| crystal | space group | system | method | remark | result |
|---|---|---|---|---|---|
| CuAl2-type Mn₂B | - | - | r²SCAN+DMFT at 600 K with a fixed double counting | with mostly assumed scattering | paramagnet's electronic thermal conductivity at 600 K by DMFT 35.8 W/(m K) |
| As4 Ge1 Sr4 | P-43n, cubic | - | HSE06 | - | calculated band gap 1.41 eV |
| Na1 O6 Rb1 Ta2 | Fm-3m, cubic | - | r²SCAN+rVV10 | - | density 7.44 g/cm³; energy above competing phases 26 meV/atom; cohesive energy 6.44 eV/atom |
| BaAu2SnS4 | I222 | - | r²SCAN+rVV10 | - | net magnetic moment 0.00 μB per atom |
| Al5 Co6 Fe1 | P-3m1, trigonal | - | r²SCAN | - | formation energy -0.47 eV per atom |
| Al1 C1 Y3 | Pm-3m, cubic | without spin polarization | r²SCAN | - | volume 23.4 Å³ per atom |
| Dy2 Pd1 Tb1 | Pnma, orthorhombic | - | r²SCAN | 4f moments left out | largest atomic moment 0.05 μB; magnetisation 0.06 T; size of the spin polarisation at Fermi level 6 %; lead of parallel spins over the best other order 6 meV per magnetic atom |
| Cd1 Er4 S2 | Cmcm, orthorhombic | (011) facet | r²SCAN | - | surface energy 1.13 J/m² |